- amorphous InGaZnO4 (cooled at 3 K/ps), O atom (bonded to 2 Ga and 1 Zn; 3.74 Å from the defect) at an O vacancy holding two H (charge 0; as two H on metals; the missing O was bonded to 1 In, 1 Ga and 1 Zn; nearest metals Zn at 2.1 Å, In at 2.1 Å, Zn at 2.7 Å, Ga at 3.0 Å and Ga at 3.1 Å): r²SCAN (remark: such values missed their lab check; a learned potential made the glass) ¹⁷O QCC (C_Q) 4.52 MHz, quadrupolar asymmetry parameter ηQ 0.42
- silanol-terminated SiO2 (α-cristobalite, (101) face) with 4.9 single ≡Si–OH sites per nm², Si atom (in C3H9O3Si; bonded to O and 2 C, and to O of the surface) of the adsorbed product of the step O-SiMe3* + O3 → O-SiMe2(OOOMe)* (earlier: SiMe3(NMe2) binds at O-H and loses NMe2 as HNMe2), surface coverage 0.61 nm⁻²: HSE06 ΔSCF on r2SCAN+rVV10 geometries (remark: its lab check passed, but had no case like this; the product may have lower forms) Si 2p3/2 core-level binding energy (CLBE, from the surface's pre-adsorption vacuum level, aligned to one measured peak) 107.56 eV, Si 2p3/2 CLS relative to the substrate component -1.13 eV
- bare NiAl(110) surface, surface Al atom (bonded to 6 Ni and 3 Al, and to O of the adsorbate; 0.1 Å above the adsorbate-free surface's top heavy atom) beside reacted W(CO)6 (split into C5O5W (on Al and Ni) and CO (on Ni)), surface coverage 1.08 nm⁻²: r2SCAN ΔSCF on r2SCAN+rVV10 geometries (remark: its lab check passed, but had no case like this; its calibration, in a metal, may not carry over; other products may be lower) binding energy of the Al 2p3/2 photoemission line (zero at the Fermi level, calibrated using one measured line) 72.94 eV
- Si–O bond cleavage in Si(OH)3-OB(OH)2 (a borosilicate glass cluster model) by HF in aqueous solution, microsolvated by 3 extra waters, 1 mol/L etchant, associative route: ωB97M-V/C-PCM//B3LYP-D4 (remark: this method missed its lab check) ΔG of the reactant complex vs. separated reactants (25 °C) 12.7 kJ/mol, activation free energy from the separated reactants to the first transition state (Si–F bond formation) at 25 °C 66.5 kJ/mol, G_rel of the 1st intermediate (adduct, T = 25 °C, referenced to separated reactants) 27.3 kJ/mol, Gibbs free energy of the second intermediate (adduct) relative to the separated reactants at 25 °C 29.8 kJ/mol, G(product complex) − G(separated reactants) at 25 °C -0.2 kJ/mol
- SiCl* → Cl* + Si* on the Si-terminated C54-TiSi2(111) surface: r2SCAN+rVV10//rev-vdW-DF2 (remark: the same calculation in rev-vdW-DF2 missed its lab check) ETS − EIS, with the adsorbed reactant as initial state 0.55 eV
- Si(100)-(2×1), with one H on each dimer atom, C atom (in C5H6F3O2; bonded to 3 F and C) of reacted trifluoroacetylacetone (enol) (turned into C5H6F3O2 (with H from the slab, on Si)), coverage 0.85 per nm²: PBEsol ΔSCF on r2SCAN+rVV10 geometries (remark: not checked against measurements; other products may be lower) core-level C 1s binding-energy shift (relative to C bonded to 3 F and C in gaseous Htfac) -1.60 eV
- surface decomposition of Al(CH3)2ClI* to Al(CH3)2Cl* + I* on the Al termination of Al3Ta(110): r2SCAN+rVV10//rev-vdW-DF2 (remark: the same calculation in rev-vdW-DF2 missed its lab check; an earlier saddle may be higher; only an estimate, as no saddle converged) ETS − EIS, with the adsorbed reactant as initial state 0.02 eV
- gaseous SiCl3(NCO), name: trichloro(isocyanato)silane: ωB97M-V//ωB97X-D3(BJ) nitrogen 2p content of the orbital vacated by vertical electron removal 41 %, chlorine 3p content of the orbital vacated by vertical electron removal 34 %, oxygen 2p content of the orbital vacated by vertical electron removal 23 %, r.m.s. radius of the orbital that loses an electron on vertical ionisation 2.2 Å
- cubic platinum in Fm-3m, no. 225, Cl_i diffusion: RPBE + harmonic transition-state theory on rescaled r2SCAN geometries and vibrations (remark: not checked against measurements; run without spin, though r2SCAN would give the crystal moments; the small cell strains the interstitial, raising its energy; the small cell strains the saddle, raising its energy; most of the impurity would be trapped at vacancies, so a measured diffusivity would be lower) base-10 logarithm of the diffusivity D (m²/s) at 100 °C -18.1, base-10 logarithm of the diffusivity D (m²/s) at 400 °C -12.8, base-10 logarithm of the diffusivity D (m²/s) at 800 °C -10.4, diffusion Ea (local Arrhenius slope, 400 °C) 0.88 eV, log10 D0 (D0 in m²/s, T = 400 °C) -6.3
- hexagonal elemental ruthenium in P63/mmc, no. 194, interstitial N atom, p(NH3) = p(H2) = 1 bar, assuming no compound formation: r2SCAN+rVV10 on rescaled r2SCAN geometries (remark: the same calculation in r2SCAN missed its lab check on heats of solution) common logarithm of the equilibrium N-to-host atom ratio in solid solution at 100 °C -31.1, common logarithm of the equilibrium N-to-host atom ratio in solid solution at 400 °C -16.7, common logarithm of the equilibrium N-to-host atom ratio in solid solution at 800 °C -9.8
- cubic copper in Fm-3m, no. 225, substitutional-interstitial Zn-O pair (Zn on the Cu site), separated by 3.16 Å, 3 host atoms adjacent to both, 6 Cu around O, 108-site supercell: r²SCAN (remark: not checked against measurements) binding energy (positive for attraction) 0.008 eV
- β-Si3N4(0001) surface terminated with 6.0 OH nm⁻² and 6.0 NH nm⁻², reaction N-H* + HfCl4 → N-HfCl3* + HCl, at a gas pressure of 10 Pa, in a 1.50 nm² simulation cell: transition-state theory on HSE06-D3(BJ)//r2SCAN+rVV10 (remark: r2SCAN+rVV10 missed its lab check on sticking probabilities; a higher saddle may lie on the way; a lower path may exist; includes a surface proton's move; other bonds change too; the slab has a lower form; with estimated vibrations) decadic logarithm of the rate coefficient in s⁻¹ for reaction out of the adsorbed state at 250 °C -12.5
- the reaction CH3CH2CH2CH2* → CH3CH2CH2CH* + H* on Al-terminated θ-CuAl2(001): optB88-vdW//rev-vdW-DF2 (remark: the same calculation in rev-vdW-DF2 missed its lab check) ETS − EIS, with the adsorbed reactant as initial state 1.55 eV
- dissociation of adsorbed MoO into adsorbed Mo and O on Mo(110): rev-vdW-DF2 (remark: this method missed its lab check) ETS − EIS, with the adsorbed reactant as initial state 0.19 eV
- bare Rh(111), C atom (bonded to 3 H and B, and to Rh of the surface; one of 3 alike) of intact adsorbed BMe3, coverage 1.01 per nm²: RPBE ΔSCF on r2SCAN+rVV10 geometries (remark: not checked against measurements) core-level C 1s binding-energy shift (relative to C bonded to 3 H and B in gaseous BMe3, after adding the adsorbate-free surface's work function) -1.29 eV
- TaI3 adsorbed on the N termination of epsilon-TaN(10-11): optB88-vdW//rev-vdW-DF2 (remark: the same calculation in rev-vdW-DF2 missed its lab check on binding energies; some starts fell apart, so it may be short-lived) ΔG of adsorption at 200 °C and a pressure of 10 Pa, harmonic adsorbate model -5.13 eV, ΔG of adsorption at 300 °C and a pressure of 10 Pa, harmonic adsorbate model -4.82 eV, ΔG of adsorption at 400 °C and a pressure of 10 Pa, harmonic adsorbate model -4.51 eV